r2SCAN+D3(BJ) predicts that Hf4 S1 Se1 Te6 in Pm, monoclinic has a lattice constant a of 6.608 Å, a lattice constant b of 3.819 Å and a lattice constant c of 13.88 Å.
DFT (PBEsol) gives the (11-20) face of Cd2 Se3 Te1 Zn2 in R3m, rhombohedral (t_film = 4.2 Å) an ionization energy of 5.6 eV.
hybrid DFT (HSE06) predicts that the (110) surface of CoNiCu3Al5 in P4mm (4.1 Å film) (remark: doubtful: it includes the strain energy of another functional's geometry) has a surface energy of 1.3 J/m2.
DFT (r2SCAN) predicts that the (010) face of B2 Ir3 in Fdd2, orthorhombic (t_film = 6.0 Å) has a mean distance to the nearest neighbour of 2.067 Å, a distance between the film's outermost nuclei of 4.902 Å and a shortest distance between two atoms of 2.056 Å.
DFT (r2SCAN) predicts that Rh1 Ru5 Ta6 in C2/m, monoclinic has a volume of 16 Å³/atom.
PBEsol+DMFT predicts that Cu2 Ni1 Pd3 in P4/mmm, tetragonal has a largest lasting moment of a d shell in the paramagnet of 0.893 μB and a largest instantaneous moment of a d shell of 1.060 μB.
DFT (r2SCAN) predicts that a neutral vacant vanadium site (Va_V) in Ag1 Sr1 Te3 V1 in P21/m, monoclinic (24-atom simulation cell) has a density of states within about 0.4 eV of the Fermi level of 0.518 states/eV per atom, a spin polarisation near the Fermi level of 40.99 %, a net spin moment of the cell of 3.972 μB and a largest spin moment on one atom of 2.205 μB.
r2SCAN+D3(BJ) gives K1 Na1 Se2 Zn1 in C2/c, monoclinic a formation energy of -1.1 eV/atom.
hybrid DFT (HSE06) predicts that Be1 Cd1 Se2 in Pna21, orthorhombic has a calculated band gap of 2.8 eV.
MACE-MPA-0 (machine-learned potential) gives the (101) face of Mg1 Pd3 Sc2 in P4/mmm, tetragonal (t_film = 9.3 Å) a surface energy of 1.4 J/m2.
DFT (PBEsol) predicts that a neutral vacant oxygen site (VO) (site 1 of 8) in Nb1 O10 Sb1 Ta2 in Cm, monoclinic (pure-element reservoirs, 28-atom supercell) has a formation energy of 2.1 eV.
DFT (PBEsol) predicts that the (100) face of Ag1 Pd8 in I4/mmm, tetragonal (t_film = 8.3 Å) has a surface energy of 2.0 J/m2.
hybrid DFT (HSE06) gives a slab cut parallel to the (001) plane of Au3 La3 Y2 (roughly 11 angstroms thick, using the ordered phase's crystallographic axes, outermost yttrium atoms replaced by scandium) a density of states within about 0.2 eV of the Fermi level of 1.097 states/eV per atom.
HSE12 predicts that the (100) face of Ag5 Pd1 in Cmmm, orthorhombic (t_film = 8.1 Å) has a density of states within about 0.2 eV of the Fermi level of 0.189 states/eV per atom.
DFT (PBEsol) gives a slab cut parallel to the (100) plane of As2 La1 Zn1 (thickness: approx. 8 Å, indexing: ordered cell) a lattice constant a of 4.068 Å, a lattice constant b of 10.22 Å, a mean distance to the nearest neighbour of 2.620 Å and a height between the outermost atoms of 6.958 Å.
MS2 gives a neutral Mg vacancy in Mg2PbF6 in P-31m (27-atom cell, from the pure elements) (remark: doubtful: it includes the strain energy of another functional's geometry) a formation energy of 10.3 eV.
DFT (r2SCAN) predicts that a neutral titanium-on-copper antisite defect (TiCu) (12-fold site) in Cu4 Si2 Ti3 in P-62m, hexagonal (27-atom simulation cell) has a density of states within about 0.4 eV of the Fermi level of 0.575 states/eV per atom.
hybrid DFT (HSE06) predicts that the (010) face of Co1 Ga1 Zr2 in P21/m, monoclinic (t_film = 3.7 Å) (remark: doubtful: it includes the strain energy of another functional's geometry) has a surface energy of 1.8 J/m2.
PET-OMat-S (machine-learned potential) predicts that Nb2 Pt1 Se6 in C2/m, monoclinic (remark: doubtful: it includes the strain energy of another functional's geometry) has a formation energy of -0.7 eV/atom.
DFT (PBEsol) gives a substitutional aluminum impurity at the gallium site (AlGa) in delafossite AgGaO2 in R-3m, rhombohedral (1 of 13 replaced) a substitution energy of -2.8 eV.
DFT (r2SCAN) gives Ba2 Bi1 Ca1 O6 in R-3, rhombohedral a lattice constant a of 6.152 Å and a lattice constant c of 14.79 Å.
DFT (r2SCAN) gives Al3 Ga2 N1 P4 in Imm2, orthorhombic a density of 3.288 g/cm³, a mean distance to the nearest neighbour of 2.204 Å, a lattice constant a of 3.697 Å, a lattice constant b of 18.79 Å, a lattice constant c of 5.211 Å and a mean distance from Ga to its nearest neighbour of 2.010 Å.
SCAN0 gives Al3 Ba1 H3 Ra2 Si3 in R3, rhombohedral a calculated band gap of 2.0 eV.
hybrid DFT (HSE06) gives Ba2 Bi3 O2 Sr4 in I4/mmm, tetragonal a density of states within about 0.4 eV of the Fermi level of 0.512 states/eV per atom.